Simulation summary

α-cristobalite SiO2(101) with 4.9 single silanols per nm², surface O atom (bonded to Si, and to Ge of the adsorbate; 0.1 Å above the adsorbate-free surface's top heavy atom) beside the adsorbed product of the step O-Ge(OMe)3* + Sb(SiMe3)3 → O-Ge(OMe)2(Sb(SiMe3)2)* + SiMe3(OMe) (earlier: Ge(OMe)4 binds at O-H and loses OMe as MeOH), coverage 0.61 per nm² by r2SCAN ΔSCF on r2SCAN+rVV10 geometries (remark: its lab check passed, but had no case like this; the product may have lower forms) => initial-state contribution to the O 1s core-level shift relative to the substrate peak -0.03 eV